We ran r2SCAN+SOC on a neutral Pd-on-Ti antisite (site 1 of 2) in Ti2Pt3Pd3 (P63/mmc) (48-atom cell, from the pure elements) (remark: doubtful: it includes the strain energy of another functional's geometry) and found that its E_form is 3.31 eV.
When TiVMo2N4 (P2/m) is calculated with HSE06, the calculated band-gap energy is 0.00 eV.
When a two-dimensional structure of MoSeTe (Imm2) (number of layers: 1) is calculated with HSE06, the calculated band-gap energy is 1.61 eV.
When Mn2InBiO6 (R3) is calculated with sX-LDA, the calculated E_LUMO − E_HOMO is 0.565 eV and the largest atomic spin magnetic moment is 4.569 μB.
We ran PBEsol on RhIr2VY2 (C2/m) and found that its average volume per atom is 17.3 Å³ per atom.
We ran r2SCAN on the (110) facet of Al5Cu4Ni (P4/mmm) (film thickness 8.3 Å) and found that its E_surf is 1.10 J/m2.
When the (100) surface of TlCuBiCl6 (C2) (13.8 Å film) is calculated with HSE06, the magnetic moment is 0.11 μ_B/atom.
When VNb2C2 (C2/m) is calculated with PBEsol, the lowest optical-branch frequency at the BZ center (negative for an imaginary mode) is 179.0 cm⁻¹.